Calculated properties

Crystal, System, Method, Remark, Binding energy Eb of the nitrogen 1s level with respect to the vacuum level of the surface without adsorbates (calibrated to one measured line) [eV], XPS chemical shift of N 1s from the substrate component [eV], Initial-state contribution to the N 1s core-level shift relative to the substrate peak [eV], Core-hole screening contribution to the N 1s BE shift relative to the substrate signal [eV]
AlN(10-10) slab with each top Al terminated by a single NH2 and each top N by a single H, "surface N atom (bonded to H and Al, and to Si of the adsorbate; accepting 2 H bonds from N, donating an H bond to N; level with the adsorbate-free surface's top heavy atom) beside the adsorbed product of the step N-H* + SiH(NMe2)3 → N-SiH(NMe2)2* + HNMe2, coverage 1.08 per nm²", r2SCAN ΔSCF on r2SCAN+rVV10 geometries, "its lab check passed, but had no case like this; the product may have lower forms", 401.19, 0.32, -0.20, 0.52